Simulation summary

orthorhombic Na2LiFeN2 [Ibam]; r2SCAN+rVV10; Fe 3d PDOS at E_F (states/eV/Fe atom) 0.61; N 2p PDOS at E_F (states/eV/N atom) 0.33
Sr3In3Al2 [C2/m]; DFT (r2SCAN); Sr 4d PDOS at E_F (states/eV/Sr atom) 0.42; In 5s PDOS at E_F (states/eV/In atom) 0.055; In 5p PDOS at E_F (states/eV/In atom) 0.40; Al 3p PDOS at E_F (states/eV/Al atom) 0.36
hexagonal Sr2ZnSn3 [P63/mmc]; DFT (r2SCAN); Sr 4d PDOS at E_F (states/eV/Sr atom) 0.099; Zn 3d PDOS at E_F (states/eV/Zn atom) 0.001; Sn 5s PDOS at E_F (states/eV/Sn atom) 0.014; Sn 5p PDOS at E_F (states/eV/Sn atom) 0.037
tetragonal Ti3In2Al [P4/mmm]; DFT (r2SCAN); Ti 3d PDOS at E_F (states/eV/Ti atom) 0.90; In 5s PDOS at E_F (states/eV/In atom) 0.009; In 5p PDOS at E_F (states/eV/In atom) 0.10; Al 3p PDOS at E_F (states/eV/Al atom) 0.11
orthorhombic La2Pd2Pt6Sb [Amm2]; DFT (r2SCAN); La 5d PDOS at E_F (states/eV/La atom) 0.32; La 4f PDOS at E_F (states/eV/La atom) 0.044; Pd 4d PDOS at E_F (states/eV/Pd atom) 0.32; Pt 5d PDOS at E_F (states/eV/Pt atom) 0.37; Sb 5s PDOS at E_F (states/eV/Sb atom) 0.059; Sb 5p PDOS at E_F (states/eV/Sb atom) 0.37
orthorhombic FeRuIr [Imm2]; DFT (r2SCAN); Fe 3d PDOS at E_F (states/eV/Fe atom) 0.90; Ru 4d PDOS at E_F (states/eV/Ru atom) 1.04; Ir 5d PDOS at E_F (states/eV/Ir atom) 0.76
orthorhombic CaYCu10 [Pmmm]; DFT (r2SCAN); Ca 3d PDOS at E_F (states/eV/Ca atom) 0.49; Y 4d PDOS at E_F (states/eV/Y atom) 1.01; Cu 3d PDOS at E_F (states/eV/Cu atom) 0.13
tetragonal BaCu2BiSb [P4/nmm]; r2SCAN+rVV10; Ba 5d PDOS at E_F (states/eV/Ba atom) 0.20; Cu 3d PDOS at E_F (states/eV/Cu atom) 0.14; Bi 6s PDOS at E_F (states/eV/Bi atom) 0.040; Bi 6p PDOS at E_F (states/eV/Bi atom) 0.46; Sb 5s PDOS at E_F (states/eV/Sb atom) 0.015; Sb 5p PDOS at E_F (states/eV/Sb atom) 0.46
monoclinic Hf6C5 [C2/m]; DFT (r2SCAN); Hf 5d PDOS at E_F (states/eV/Hf atom) 0.29; C 2p PDOS at E_F (states/eV/C atom) 0.082
orthorhombic Y6Pd5Zn [Cmmm]; DFT (r2SCAN); Y 4d PDOS at E_F (states/eV/Y atom) 0.75; Pd 4d PDOS at E_F (states/eV/Pd atom) 0.20; Zn 3d PDOS at E_F (states/eV/Zn atom) 0.013
Zr2Mo3Cr [R-3m]; DFT (r2SCAN); Zr 4d PDOS at E_F (states/eV/Zr atom) 0.47; Mo 4d PDOS at E_F (states/eV/Mo atom) 0.46; Cr 3d PDOS at E_F (states/eV/Cr atom) 0.54
hexagonal ZrNbAlC [P63mc]; DFT (r2SCAN); Zr 4d PDOS at E_F (states/eV/Zr atom) 0.51; Nb 4d PDOS at E_F (states/eV/Nb atom) 0.51; Al 3p PDOS at E_F (states/eV/Al atom) 0.14; C 2p PDOS at E_F (states/eV/C atom) 0.043